## Y$_{4}$Co$_{2}$NiGa (space group Pmm2)
AM05 results
density of states N(E) averaged over approximately E$_{F}$ ± 0.4 eV: 0.919 states/eV per atom

## Fe4Sn3Ge (space group P4/mmm)
r2SCAN meta-GGA results
density of states N(E) averaged over approximately E$_{F}$ ± 0.4 eV: 0.660 states/eV per atom

## Co$_{2}$Pd$_{2}$PtMn$_{4}$ (space group C2/m)
optB88-vdW results
density of states N(E) averaged over approximately E$_{F}$ ± 0.4 eV: 1.228 states/eV per atom
degree of spin polarisation around E$_{F}$: 24.97 %
largest on-site spin moment: 3.261 Bohr magnetons

## Mg$_{4}$Au$_{3}$In (space group R$\bar{3}$m), Mn atom occupying a Mg lattice site (Mn$_{Mg}$) (next to 5 Au, 3 In and 6 Mg), doped with 25% manganese
r2SCAN+SOC results
density of states N(E) averaged over approximately E$_{F}$ ± 0.4 eV: 0.311 states/eV per atom
total spin magnetic moment of the cell: 4.071 Bohr magnetons
largest on-site spin moment: 4.070 Bohr magnetons
largest magnitude of the atomic orbital moment μ$_{L}$: 0.019 Bohr magnetons

## Ba$_{2}$AgZn$_{4}$Al$_{3}$ (space group P$\bar{4}$m2), Cd atom occupying an Ag lattice site (Cd$_{Ag}$), 1 of 4 replaced
DFT (PBEsol) results
density of states N(E) averaged over approximately E$_{F}$ ± 0.4 eV: 0.546 states/eV per atom

## Sr$_{3}$Pd$_{4}$Sn$_{7}$ (space group P$\bar{1}$), neutral Sn vacancy (V$_{Sn}$) (5-fold site), simulation box of 28 atoms
HSE06 hybrid DFT results
density of states N(E) averaged over approximately E$_{F}$ ± 0.4 eV: 0.368 states/eV per atom

## MAX-phase Zr$_{2}$InN, Sc atom occupying a Zr lattice site (Sc$_{Zr}$), 1 of 16 replaced
HSE06 hybrid DFT results
density of states N(E) averaged over approximately E$_{F}$ ± 0.4 eV: 0.316 states/eV per atom

## A15 Nb3Al (space group Pm-3n)
OFR2 results
density of states N(E) averaged over approximately E$_{F}$ ± 0.4 eV: 1.251 states/eV per atom

## Ni$_{5}$Ga$_{2}$Sb (space group I4/mmm)
HSE06 hybrid DFT results
density of states N(E) averaged over approximately E$_{F}$ ± 0.4 eV: 0.365 states/eV per atom

## Fe13Ga3 (space group Amm2), Cd substituting for Ga (next to 12 Fe and 2 Ga), 1 in 6
DFT (PBEsol) results
density of states N(E) averaged over approximately E$_{F}$ ± 0.4 eV: 0.870 states/eV per atom
degree of spin polarisation around E$_{F}$: -17.51 %
total spin magnetic moment of the cell: 57.41 Bohr magnetons
largest on-site spin moment: 2.449 Bohr magnetons

## NbBSe (space group R$\bar{3}$m), neutral B vacancy (V$_{B}$), simulation box of 24 atoms
SCAN+rVV10 results
density of states N(E) averaged over approximately E$_{F}$ ± 0.4 eV: 0.283 states/eV per atom

## Ti$_{4}$Ru$_{3}$Ag (space group Fmmm)
DFT (PBEsol) results
density of states N(E) averaged over approximately E$_{F}$ ± 0.4 eV: 0.675 states/eV per atom

## Ti2Nb3Ge3 (space group P63/mcm), Mo substituting for Ti, 1 in 8
r2SCAN meta-GGA results
remark: doubtful: the cells may differ in a second way, such as a distortion that only some of them made, so their differences needn't come from the stated change
density of states N(E) averaged over approximately E$_{F}$ ± 0.4 eV: 0.787 states/eV per atom

## CaMgRu$_{2}$O$_{6}$ (space group P312)
DFT (PBEsol) results
remark: not the ground state
density of states N(E) averaged over approximately E$_{F}$ ± 0.4 eV: 0.541 states/eV per atom
degree of spin polarisation around E$_{F}$: -0.96 %
Hill shear modulus: 53.66 GPa
Young's modulus (Voigt–Reuss–Hill average): 140.7 GPa
highest zone-center phonon frequency of the computed cell: 672.0 cm⁻¹
largest on-site spin moment: 0.469 Bohr magnetons

## ordered Hf$_{0.5}$Zr$_{0.5}$V$_{2}$ (space group F$\bar{4}$3m), Nb atom occupying a Hf lattice site (Nb$_{Hf}$), 1 of 4 replaced
HSE06 hybrid DFT results
density of states N(E) averaged over approximately E$_{F}$ ± 0.4 eV: 1.420 states/eV per atom

## Ga2Al (space group P4/mmm)
DFT (PBEsol) results
density of states N(E) averaged over approximately E$_{F}$ ± 0.4 eV: 0.389 states/eV per atom

## MoPd$_{5}$ (space group Cmmm), neutral Pd vacancy (V$_{Pd}$) (site 2 of 3), simulation box of 36 atoms
DFT-LDA results
density of states N(E) averaged over approximately E$_{F}$ ± 0.4 eV: 0.963 states/eV per atom

## Rh$_{4}$Co (space group C2/m)
PBEsol+SOC results
density of states N(E) averaged over approximately E$_{F}$ ± 0.4 eV: 1.342 states/eV per atom
largest on-site spin moment: 1.664 Bohr magnetons
largest magnitude of the atomic orbital moment μ$_{L}$: 0.075 Bohr magnetons

## PdAuIn2 (space group P4/mmm), Pt substituting for Pd, 1 in 8
HSE06 hybrid DFT results
density of states N(E) averaged over approximately E$_{F}$ ± 0.4 eV: 0.222 states/eV per atom

## Ti$_{6}$Ge$_{2}$Pt (space group P$\bar{6}$2m)
optB86b-vdW results
density of states N(E) averaged over approximately E$_{F}$ ± 0.4 eV: 1.057 states/eV per atom

## Pd$_{4}$NiCu$_{3}$ (space group P4/mmm), Li atom occupying a Cu lattice site (Li$_{Cu}$) (site 2 of 3), 1 of 12 replaced
r2SCAN meta-GGA results
density of states N(E) averaged over approximately E$_{F}$ ± 0.4 eV: 0.649 states/eV per atom
degree of spin polarisation around E$_{F}$: -43.55 %
total spin magnetic moment of the cell: 6.37 Bohr magnetons
largest on-site spin moment: 1.117 Bohr magnetons

## ScCoBN (space group P4/nmm)
r2SCAN meta-GGA results
density of states N(E) averaged over approximately E$_{F}$ ± 0.4 eV: 0.331 states/eV per atom

## VMnIrNi (space group Pmmm)
DFT (PBEsol) results
remark: doubtful
density of states N(E) averaged over approximately E$_{F}$ ± 0.4 eV: 0.798 states/eV per atom
degree of spin polarisation around E$_{F}$: -3.25 %
largest on-site spin moment: 1.889 Bohr magnetons

## Pb8Se5S (space group C2/m)
HISS results
density of states N(E) averaged over approximately E$_{F}$ ± 0.4 eV: 0.289 states/eV per atom

## Lu$_{3}$TlC (space group Pm$\bar{3}$m), La atom occupying a Lu lattice site (La$_{Lu}$), 1 of 24 replaced
SG4 results
density of states N(E) averaged over approximately E$_{F}$ ± 0.4 eV: 0.284 states/eV per atom

## AgIn (space group P6/mmm), Au atom occupying an Ag lattice site (Au$_{Ag}$), 1 of 18 replaced
SG4 results
density of states N(E) averaged over approximately E$_{F}$ ± 0.4 eV: 0.362 states/eV per atom

## Nb$_{2}$AlSb$_{3}$ (space group P$\bar{4}$m2)
SG4 results
density of states N(E) averaged over approximately E$_{F}$ ± 0.4 eV: 0.279 states/eV per atom

## TaMnPt$_{2}$ (space group P4/mmm)
r2SCAN+rVV10 results
density of states N(E) averaged over approximately E$_{F}$ ± 0.4 eV: 0.375 states/eV per atom
degree of spin polarisation around E$_{F}$: -40.56 %
largest on-site spin moment: 3.089 Bohr magnetons

## Mg$_{3}$Y$_{2}$Cu (space group R$\bar{3}$m)
HSE06 hybrid DFT results
density of states N(E) averaged over approximately E$_{F}$ ± 0.4 eV: 0.676 states/eV per atom

## Sc$_{3}$Cu$_{2}$Zn (space group P4/mmm)
vdW-DF-cx results
density of states N(E) averaged over approximately E$_{F}$ ± 0.4 eV: 0.847 states/eV per atom

## D022 VAl$_{3}$, Ga atom occupying a vanadium lattice site (Ga$_{V}$), 1 of 9 replaced
DFT (PBEsol) results
density of states N(E) averaged over approximately E$_{F}$ ± 0.4 eV: 0.429 states/eV per atom

## 4Hb-TaSe$_{2}$, P atom occupying a Se lattice site (P$_{Se}$) (site 1 of 2), 1 of 24 replaced
rVV10 results
density of states N(E) averaged over approximately E$_{F}$ ± 0.4 eV: 0.571 states/eV per atom